Crystal  Space group  System  Theory  Result
Si: silicon with 2 C and 1 Ni added, and 1 Si removed, structure e38c87  -  -  r²SCAN  E_rel (start = 0) -0.48 eV
monoclinic BCsS2  C2/c, monoclinic  phosphorus substitutional on sulfur (PS)  the study of a defect (r2SCAN+rVV10, against HSE06's band edges)  ΔHf of the defect at EF = E_VBM + Eg/2 in its most favorable growth limit 2.17 eV
orthorhombic AlBeO4Sc  Pnma, orthorhombic  -  G0W0@r2SCAN  smallest vertical quasi-particle gap at the G₀W₀ level with an r²SCAN reference 8.17 eV; Eg,dir − Eg (G0W0 on r2SCAN) 0.00 eV
hexagonal InPtY  P-62m, hexagonal  -  r²SCAN  magnetic moment per atom 0.00 Bohr magnetons per atom
CaCeUO6  P3m1  -  GGA-PBEsol  formation energy per atom -3.29 eV atom⁻¹
tetragonal BeS2Sr  I-42d, tetragonal  -  HSE06  computed smallest valence-to-conduction band separation at the same k-point 3.59 eV
monoclinic S3Sn2Tl2  C2/c, monoclinic  -  r2SCAN+rVV10  formation energy per atom -0.48 eV atom⁻¹
0.15% Y-doped Cu with 60 nm grains and Σ5(100) twist GBs  -  -  VASP (PBEsol) with Borisov's relation  self-diffusion activation energy in the solute-covered boundary 1.47 eV; residual solute content in the grains 0.031 at%; ΔE (segregation) -1.55 eV; log10 lifetime (h) 6.43